With r²SCAN+D3(BJ), we obtain for 1T-zirconium diselenide (space group P-3m1, #164) a maximum zone-centre phonon frequency ω_max of the modelled cell of 260.5 cm^-1. Calculations on HgCu₂SiSe₂S₂ (space group Fmm2, #42) with PBEsol+D3 yield a maximum zone-centre phonon frequency ω_max of the modelled cell of 483.2 cm^-1 and an energy of mixing ΔE_mix (reference states: Cu₂HgSiS₄ and Cu₂HgSiSe₄, both in space group I-42m) of 5.165 meV/atom. With PET-MAD-S 1.6+D3(BJ) (machine-learned potential), we obtain for Cd3SeTe2 (space group I-4m2) a maximum zone-centre phonon frequency ω_max of the modelled cell of 168.5 cm^-1. With r²SCAN, we obtain for K2WO2F4 (space group C2/m) a maximum zone-centre phonon frequency ω_max of the modelled cell of 873.9 cm^-1. With HSE, we obtain for NiSnGe (space group F-43m) a maximum zone-centre phonon frequency ω_max of the modelled cell of 209.9 cm^-1 and an energy of mixing ΔE_mix (reference states: NiSn₂ and NiGe₂, both in space group Fm-3m) of 34.01 meV/atom. With GGA-PBEsol, we obtain for RbCrS2 (space group R3m) a maximum zone-centre phonon frequency ω_max of the modelled cell of 314.4 cm^-1 and a maximum spin magnetic moment on a single atom of 2.846 μB. Calculations on ZnMg₃O₂S₂ (space group Pmm2, #25) with GGA-PBEsol yield a maximum zone-centre phonon frequency ω_max of the modelled cell of 603.8 cm^-1. Calculations on Na₄SiCN₄ (space group C2/m, #12) with r²SCAN yield a maximum zone-centre phonon frequency ω_max of the modelled cell of 1976 cm^-1. With SevenNet-0 (machine-learned potential), we obtain for CoWVTi (space group Imm2, #44) a maximum zone-centre phonon frequency ω_max of the modelled cell of 270.3 cm^-1. Calculations on PtMnF₆ (space group R-3, #148) (+2% uniaxial strain parallel to [11-20]) with HSE yield a maximum zone-centre phonon frequency ω_max of the modelled cell of 643.9 cm^-1 and a maximum spin magnetic moment on a single atom of 4.434 μB. Calculations on NaO₃At (space group R3c, #161) with PBEsol0 yield a maximum zone-centre phonon frequency ω_max of the modelled cell of 758.5 cm^-1. Calculations on AlAuSe₂ (space group I-42d, #122) with r²SCAN yield a maximum zone-centre phonon frequency ω_max of the modelled cell of 349.6 cm^-1. With r²SCAN, we obtain for MgB₂Se₂S₂ (space group Cm, #8) a maximum zone-centre phonon frequency ω_max of the modelled cell of 757.8 cm^-1 and an energy of mixing ΔE_mix (reference states: MgB₂S₄ and MgB₂Se₄, both in space group I4/m) of 6.888 meV/atom. Calculations on W₂GaAlSc₂O₁₂ (space group P-3, #147) with HSE yield a maximum zone-centre phonon frequency ω_max of the modelled cell of 848.5 cm^-1 and an energy of mixing ΔE_mix (reference states: ScAlWO₆ and ScGaWO₆, both in space group P-31c) of -0.675 meV/atom. With HSE06+D3, we obtain for Al₄Se₃SCl₄ (space group P3m1, #156) a maximum zone-centre phonon frequency ω_max of the modelled cell of 580.5 cm^-1 and an energy of mixing ΔE_mix (reference states: AlSCl and AlSeCl, both in space group P3m1) of 1.968 meV/atom. With GGA-PBEsol, we obtain for Zn₂SrCl₆ (space group C2/m, #12) a maximum zone-centre phonon frequency ω_max of the modelled cell of 355.6 cm^-1.